When Rb replacing Cs in vacancy-ordered double perovskite Cs₂SnCl₆ [Fm-3m, no. 225] (on 1 of 8 sublattice sites) is calculated with SevenNet-0 (machine-learned potential), the substitution energy E_sub is 0.19 eV.
When O substituting for N (next to 6 Y) in Y2Sc2AlN5 [R3m] (1 in 15) is calculated with MACE-MPA-0 (machine-learned potential), the substitution energy E_sub is -3.54 eV.
When Si substituting for Ge (next to 4 Ge) in SnGe [P3m1] (1 in 12) is calculated with GGA-PBE, the substitution energy E_sub is 0.26 eV.
When Sn replacing Ta in TaVO₅ [Pnma, no. 62] (on 1 of 4 sublattice sites) is calculated with SCAN (remark: doubtful: it includes the strain energy of another functional's geometry), the substitution energy E_sub is 6.93 eV.
When Sb replacing Si (site 2 of 2) in TaTi₃Si₄ [Pmmm, no. 47] (on 1 of 16 sublattice sites) is calculated with PET-MAD-S 1.6 (machine-learned potential), the substitution energy E_sub is 0.92 eV.
When Ga substituting for Cd in a sheet of CdI2 (1 in 12) is calculated with GGA-PBE, the substitution energy E_sub is 0.94 eV.
When B substituting for Si (site 1 of 2) in Sn2Si3Ge5 [I-4m2] (1 in 9) is calculated with PET-MAD-S 1.6 (machine-learned potential), the substitution energy E_sub is 0.99 eV.
When Sb replacing Si in TiSiC₂ [R3m, no. 160] (1 in every 16, with -1% equibiaxial strain parallel to (0001) in the ordered crystal's frame) is calculated with DFT-LDA (remark: doubtful: it includes the strain energy of another functional's geometry), the substitution energy E_sub is 2.81 eV.
When Ga substituting for Ni (site 3 of 3) in Rb4Pd3Ni3S8 [C2] (1 in 6) is calculated with GGA-PBEsol (remark: doubtful: it includes the strain energy of another functional's geometry), the substitution energy E_sub is 0.80 eV.
When Si substituting for As in HZn2AsO5 [P-1] (1 in 4) is calculated with r2SCAN+D4, the substitution energy E_sub is -2.45 eV.
We ran r²SCAN on Ge replacing C (next to 3 Ti and 3 Zr) in TiZrCN [R3m, no. 160] (on 1 of 8 sublattice sites) and found that its substitution energy E_sub is 3.66 eV.
We ran r²SCAN on Se replacing P (site 1 of 2) in ordered InAs₀.₅P₀.₅ [P-4m2, no. 115] (on 1 of 6 sublattice sites) (remark: doubtful: it includes the strain energy of another functional's geometry) and found that its substitution energy E_sub is 0.29 eV.
When Pd replacing Ge in TiGeO₄ [Cmmm, no. 65] (on 1 of 4 sublattice sites) is calculated with SevenNet-0+D3(BJ) (machine-learned potential), the substitution energy E_sub is 4.88 eV.
We ran MACE-MPA-0 (machine-learned potential) on Al replacing Zn in Mg₅ZnO₆ [P2/m, no. 10] (on 1 of 4 sublattice sites) and found that its substitution energy E_sub is -1.34 eV.
When S replacing As (site 2 of 4) in Sr₃Ge₂As₄ [P2₁/c, no. 14] (on 1 of 16 sublattice sites) is calculated with GGA-PBEsol, the substitution energy E_sub is -0.98 eV.
We ran PBE+D3(BJ) on Se replacing Cl in orthorhombic CaCl₂ [Pnnm, no. 58] (on 1 of 16 sublattice sites) (remark: doubtful: it includes the strain energy of another functional's geometry) and found that its substitution energy E_sub is 3.15 eV.
We ran PET-OMAD-S (machine-learned potential) on Zn substituting for Si in NiSi2 [Immm] (under +2% of biaxial strain in the (110) plane, 1 in 16) and found that its substitution energy E_sub is -0.30 eV.
We ran GGA-PBEsol on Ga replacing Fe in Fe₂CoPd [P4/mmm, no. 123] (on 1 of 16 sublattice sites) and found that its substitution energy E_sub is -1.06 eV.
When Re substituting for Cr in CrSi2 [I4/mmm] (1 in 9) is calculated with vdW-DF (remark: doubtful: it includes the strain energy of another functional's geometry), the substitution energy E_sub is 0.07 eV.
We ran DFT-LDA on Br substituting for Te (site 3 of 8) in ZrMo3Te8 [Pm] (1 in 16) (remark: doubtful: it includes the strain energy of another functional's geometry) and found that its substitution energy E_sub is -0.23 eV.
When Zn replacing Al in SbNi₂AlO₆ [R3, no. 146] (on 1 of 4 sublattice sites) is calculated with DFT-LDA (remark: doubtful: it includes the strain energy of another functional's geometry), the substitution energy E_sub is 4.28 eV.
We ran DFT-LDA on S substituting for P in Al4PAs3 [Pmm2] (under -2.4% of biaxial strain in the (001) plane, 1 in 4) (remark: doubtful: it includes the strain energy of another functional's geometry) and found that its substitution energy E_sub is 0.22 eV.
We ran r²SCAN on P replacing C (next to 1 Nb and 3 Si) in NbSiC₂ [P6₃mc, no. 186] (on 1 of 16 sublattice sites) and found that its substitution energy E_sub is -0.16 eV.
We ran r²SCAN on Bi replacing Se in CuRh₂Se₄ [I4₁/amd, no. 141] (on 1 of 16 sublattice sites) and found that its substitution energy E_sub is 0.90 eV.
When Hf substituting for V (3-fold site) in V5B2Si [Fmmm] (1 in 20) is calculated with DFT-LDA (remark: doubtful: it includes the strain energy of another functional's geometry), the substitution energy E_sub is 0.90 eV.
We ran PET-OMat-S (machine-learned potential) on Ge replacing Al in Mg₂AlNbO₆ [R3, no. 146] (on 1 of 4 sublattice sites) and found that its substitution energy E_sub is 4.01 eV.
When I replacing S (next to 3 Re) in SnReS₄ [P-6m2, no. 187] (on 1 of 16 sublattice sites) is calculated with optB88-vdW, the substitution energy E_sub is 1.29 eV.
When Ti replacing B in w-BN [P6₃mc, no. 186] (on 1 of 24 sublattice sites) is calculated with GGA-PBE, the substitution energy E_sub is 5.49 eV.
When Al substituting for Si in VSiC2 [P3m1] (1 in 9) is calculated with GGA-PBE, the substitution energy E_sub is 0.11 eV.
We ran DFT-LDA on As replacing Bi (site 1 of 2) in Bi₂Sb₂SeTe₅ [Cm, no. 8] (on 1 of 6 sublattice sites) (remark: doubtful: it includes the strain energy of another functional's geometry) and found that its substitution energy E_sub is 0.54 eV.
When Sb replacing Te (site 2 of 3) in ordered WSe₀.₅Te₁.₅ [P3m1, no. 156] (on 1 of 12 sublattice sites) is calculated with rev-vdW-DF2, the substitution energy E_sub is 1.09 eV.
When Zr replacing Ti (site 1 of 2) in HfTi₂NbN₄ [P3m1, no. 156] (on 1 of 8 sublattice sites) is calculated with GGA-PBE, the substitution energy E_sub is 0.03 eV.